First-principles data

| crystal | space group | system | theory | remark | result |
|---|---|---|---|---|---|
| V_O with added N near the a-Al2O3/a-InGa3Zn2O8 interface | - | 0.4 Å into the a-Al2O3 from interface 2 | TASK | one site in one model; a metastable level in HSE06; includes a wider rearrangement of the stack; the same calculation in HSE06 missed its lab check | transition level above valence band of amorphous InGa3Zn2O8 (+1/0) 2.37 eV |
| interstitially incorporated Rh in amorphous TaC | - | largest-void insertion with ionic relaxation, mean of the per-site values | r2SCAN meta-GGA | a learned potential made the glass | Bader charge of Rh (at the easiest hop's saddle) -0.33 e; Bader volume of Rh (at the easiest hop's saddle) 17.0 Å³; magnetic moment of Rh (at the easiest hop's saddle) 0.0 μB; distance from Rh to its nearest atom (at the easiest hop's saddle) 2.11 Å |
| beta-SiC | - | Gd substitutional on C (GdC), charge state +3, off-center Gd, free-carrier scattering neglected, defect concentration 1×10²⁰ cm⁻³ | HSE06 (partly with r²SCAN force constants) + T-matrix and Boltzmann transport | the same calculation in r2SCAN missed its lab check on dopants that give free carriers; the defect's scattering is probably a little low; may not be converged in the phonon mesh; from a small supercell, whose images affect the defect strongly | reduction of the lattice thermal conductivity at 300 K 81 %; added thermal resistivity at 300 K 8.0 m K/kW |
| V_O defect in amorphous In-Ga oxide, In/Ga = 1/2 | - | E_F at the CBM, referenced to ½O2 | r2SCAN meta-GGA | a learned potential made the glass; not checked against measurements | standard deviation over samples of the formation energy at the most stable site (charge +2) 0.18 eV; standard deviation over samples of the formation energy at the most stable site (charge 0) 0.15 eV |
| amorphous InGaZnO4 (quenching rate = 3 K/ps) with one O atom replaced by N | - | where the host O had bonds of 1.98 Å to Zn and 2.15, 2.17 and 2.19 Å to In, Fermi level at the bottom of the conduction band, with respect to 1/2 N2 and 1/2 O2 | HISS | a learned potential made the glass; not checked against measurements, and a related check on crystals missed; one site in one model | formation energy (charge +1) 6.93 eV; formation energy (charge -1) 4.02 eV |
| F_O defect in a-In-Ga-O (In/Ga = 2/1) | - | original O-site coordination: 1 Ga + 2 In at 1.81, 2.14 and 2.28 Å, respectively | HISS | a learned potential made the glass; not checked against measurements; one site in one model | reaction energy of filling the O vacancy (negative if favourable) (from ½F2, charge 0 when empty and +1 when filled, Fermi level at the conduction band minimum) -4.87 eV; reaction energy of filling the O vacancy (negative if favourable) (from ½F2, charge +2 when empty and +1 when filled, Fermi level at the conduction band minimum) -4.60 eV |
| the gas-phase ion-pair formation e⁻ + MoCp(CO)3 → Mo(CO)3⁺ + Cp⁻ + e⁻ | - | - | B2GP-PLYP-D3(BJ)//ωB97X-D3(BJ) | not checked against measurements | thermochemical threshold energy at 0 K 10.46 eV |
| amorphous SiO2 surface at a coverage of 4.1 Si-CH3 groups per nm² | - | C atom (in C11H20O2; bonded to H and 2 C) of reacted 2,2,6,6-tetramethyl-3,5-heptanedione (enol) (turned into C12H23O2 (with CH3 from the slab, on Si)), 0.34 nm⁻² coverage | PBEsol ΔSCF on r²SCAN+rVV10 geometries | not checked against measurements; one small patch, and a learned potential made the glass; other products may be lower | core-level C 1s binding-energy shift (relative to C bonded to H and 2 C in gaseous Hthd) -1.29 eV |
| AlN(0001) surface with three quarters of its outermost Al atoms capped by NH2 and the remainder by NH3 | - | etch step *Al + *NH2 + HI(g) → *Al-I + NH3(g) (HI turning NH2 into NH3), simulation cell of 1.00 nm² | rev-vdW-DF2//r²SCAN+rVV10 | not checked against measurements; a higher saddle may lie on the way; the polar slab has an unscreened field; the saddle covers only a later part of the step; the saddle may be that of another motion | activation barrier (from the start of the path) 0.39 eV; transition-state energy (relative to the separated reactants) -0.09 eV |
| WF6/β-Ga2O3(010) adsorption system, bare surface | - | 0.73 intact molecules per nm² | r²SCAN+rVV10 | not checked against measurements; the surface is metastable, as it has a lower form; at best metastable, as a reacted form is lower in r2SCAN+rVV10; a bond of the surface opens | adsorption energy (negative if bound) -2.76 eV |
| BaPtGe3 | I4mm | r2SCAN structure | r2SCAN meta-GGA | - | product ρλ of resistivity and mean free path (constant mean free path, along a) 16.6 ×10⁻¹⁶ Ω m²; product ρλ of resistivity and mean free path (constant mean free path, along c) 21.9 ×10⁻¹⁶ Ω m²; product ρλ of resistivity and mean free path (constant mean free path, from the conductivity's mean over directions) 18.1 ×10⁻¹⁶ Ω m² |
| Cl2 adsorption on Ge(100)-2×1 with a single Cl on each atom of every dimer | - | coverage 0.78 per nm², reacted: split into 2 × Cl (on Ge), 1 Cl-Cl bond opened | r²SCAN+rVV10 | not checked against measurements; other products may be lower | reactive adsorption energy from the gas (negative if exothermic) -1.74 eV |